HgCdTeSe (R3m), Sm atom occupying a Hg lattice site (SmHg) by r2SCAN+rVV10 with HSE06 band edges (remark: 4f levels left out) -> trap level Et − Ev (+/0) 0.40 eV, trap depth Ec − Et (+/0) 0.00 eV
Sr3(BO3)P (P63/mmc), N atom occupying an O lattice site (NO) by DD-RSH-CAM (remark: further charges may be stable) -> trap level Et − Ev (0/-) 1.21 eV, trap depth Ec − Et (0/-) 2.36 eV
Ba2Al2O5 (Imma), Cr atom occupying an Al lattice site (CrAl), reduced coordinates (0, 0.25, 0.07), position 4e by r2SCAN with HSE06 band edges (remark: The perfect crystal gains by a distortion that a defect or a carrier set off in another calculation, so it is probably unstable at 0 K, and these numbers are for the undistorted form) -> trap level Et − Ev (3+/2+) 0.26 eV, trap depth Ec − Et (3+/2+) 3.90 eV, trap level Et − Ev (2+/+) 1.49 eV, trap depth Ec − Et (2+/+) 2.67 eV, trap level Et − Ev (+/0) 2.28 eV, trap depth Ec − Et (+/0) 1.89 eV
wurtzite GaN (P63mc), Na atom occupying a Ga lattice site (NaGa) by HSE06 -> trap level Et − Ev (+/0) 0.62 eV, trap depth Ec − Et (+/0) 2.58 eV, trap level Et − Ev (0/-) 0.90 eV, trap depth Ec − Et (0/-) 2.30 eV, trap level Et − Ev (-/2-) 1.26 eV, trap depth Ec − Et (-/2-) 1.94 eV
low quartz (SiO2), Na–C defect pair (Na_i–C_O) by r²SCAN (remark: C_O–Na_i(+1) is lower with its parts further apart) -> trap level Et − Ev (+/0) 2.64 eV
Mg3TeO6 (R3), Te on Mg's site, site 3a at 0 0 0.21 by HSE06 -> trap level Et − Ev (2+/0) 3.72 eV, trap depth Ec − Et (2+/0) 1.31 eV
Mg2P2Se6 (R-3), I atom occupying a Se lattice site (ISe) by r2SCAN+rVV10 with HSE06 band edges -> trap level Et − Ev (+/0) 1.55 eV, trap depth Ec − Et (+/0) 1.45 eV, trap level Et − Ev (0/-) 1.98 eV, trap depth Ec − Et (0/-) 1.02 eV
Cu2HgSnS4 (I-42m), Sb atom occupying a Sn lattice site (SbSn) by r2SCAN with HSE06 band edges -> trap level Et − Ev (+/0) 0.68 eV, trap depth Ec − Et (+/0) 0.01 eV
sphalerite-type CdTe, H interstitial (H_i) by HSE06 -> trap level Et − Ev (+/-) 1.34 eV, trap depth Ec − Et (+/-) 0.23 eV
SrMgP3O2N5 (P21/c), Mg-site vacancy (VMg) by r2SCAN with HSE06 band edges (remark: further charges may be stable) -> trap level Et − Ev (-/2-) 1.55 eV, trap depth Ec − Et (-/2-) 4.06 eV
HfO2 (Pca21), Ir atom occupying a Hf lattice site (IrHf) by r2SCAN with HSE06 band edges (remark: further charges may be stable) -> trap level Et − Ev (3+/2+) 0.61 eV, trap depth Ec − Et (3+/2+) 5.48 eV, trap level Et − Ev (2+/+) 0.93 eV, trap depth Ec − Et (2+/+) 5.16 eV, trap level Et − Ev (+/0) 1.77 eV, trap depth Ec − Et (+/0) 4.31 eV
Ba2P2S6 (P21/c), S-site vacancy (VS), reduced coordinates (0.31, 0.53, 0.25), position 4e by HSE06 -> trap level Et − Ev (2+/+) 0.33 eV, trap depth Ec − Et (2+/+) 3.96 eV, trap level Et − Ev (+/0) 0.78 eV, trap depth Ec − Et (+/0) 3.52 eV
zinc-blende GaSb (F-43m), Ga on Sb's site next to Zn on Ga's site by HSE06 -> trap level Et − Ev (-/2-) 0.73 eV, trap depth Ec − Et (-/2-) 0.03 eV
Ca2Ge3O8 (C2/m), interstitial Ge (Ge_i) by DD-RSH-CAM -> trap level Et − Ev (4+/2+) 4.41 eV, trap depth Ec − Et (4+/2+) 2.46 eV, trap level Et − Ev (2+/+) 4.74 eV, trap depth Ec − Et (2+/+) 2.12 eV, trap level Et − Ev (+/2-) 5.49 eV, trap depth Ec − Et (+/2-) 1.37 eV
SrSiN2 (P21/c), P atom occupying a Si lattice site (PSi) by r2SCAN with HSE06 band edges (remark: further charges may be stable) -> trap level Et − Ev (+/-) 3.11 eV, trap depth Ec − Et (+/-) 0.97 eV
Li7NbO6 (R3), Ti atom occupying a Nb lattice site (TiNb) by r2SCAN with HSE06 band edges (remark: The perfect crystal gains by a distortion that a defect or a carrier set off in another calculation, so it is probably unstable at 0 K, and these numbers are for the undistorted form) -> trap level Et − Ev (0/-) 1.74 eV, trap depth Ec − Et (0/-) 3.62 eV